Calculated properties

Compound, Symmetry, System, Method, Work function [eV]
Sr₃Mg₂In (101̄0), P3̄m1, "top layer Sr₂MgIn, then Sr₂Mg₂", r²SCAN, 2.87
LaY₂Cu₂Al₇ (0001), R3̄m, "top layer LaCu₂, then 3 Al", r²SCAN, 3.36
L12 ScGa₃ (111), -, "top layer ScGa₃, then ScGa₃", r²SCAN, 4.27
MgGa₅O₈ (111), F4̄3m, "top layer half a layer of Ga, then Ga and 3 O", r²SCAN, 5.03
CrWN₂ (001), Amm2, "top layer W, then Cr", r²SCAN, 4.06
Y₁₁Sn₁₀ (110), I4/mmm, "top layer half a layer of Sn, then 2 Sn and YSn₂", r²SCAN, 4.29
YScAu₆ (001), Pmm2, "top layer 2 Au, then YAu", r²SCAN, 4.24
FeB-type NdPt (210), -, "top layer Pt, then Nd", r²SCAN, 3.16
Li₃Sr₃Ni₄N₄ (101), Immm, "top layer Li, then Sr", r²SCAN, 2.91
Zr₂Co₃Ir (0001), R3̄m, "top layer half a layer of Zr, then Ir", r²SCAN, 4.12
scandium monosulfide (ScS), P6₃/mmc, "(101̄1) face, top layer S, then Sc and S", r²SCAN, 3.15
D019 Fe₃Ga (101̄0), -, "top layer FeGa, then 2 Fe", r²SCAN, 4.62
Hf2Cr2C3, C2/m, "(100) surface, ending in Hf over Cr", r²SCAN, 4.12
PtIn (010), C2/m, "top layer PtIn, then PtIn", r²SCAN, 4.60
Nb₂Si (001), Pnma, "top layer Nb, then Si", r²SCAN, 4.28
SrLaO₂(O₂), Cm, "(110) face, top layer O, then O and La", r²SCAN, 5.71
BaAgSn3, I4mm, "(001) surface, ending in Ag over 2 Sn", r²SCAN, 4.17
CuMnCr₄Se₈ (111), F4̄3m, "top layer half a layer of Cr, then Cu", r²SCAN, 4.89
Ca₄Pd₄Si₃ (001), C2/c, "top layer Pd, then Si", r²SCAN, 2.66
Pt₂AuZn₄ (001), Cmmm, "top layer Pt₂Zn₂, then AuZn₂", r²SCAN, 4.74
La₂Pd₃Al₅ (110), Ibam, "top layer half a layer of La, then PdAl", r²SCAN, 3.18
SrRhIrGa₂ (001), I4̄m2, "top layer half a layer of Sr, then Ga", r²SCAN, 2.09
Cu2BS3, Cc, "(001) surface, ending in Cu2B over 2 S", r²SCAN, 5.03
CaGa₂As₂ (101̄0), P6₃/mmc, "top layer Ga (out of GaAs), then As (out of GaAs) and Ca", r²SCAN, 3.69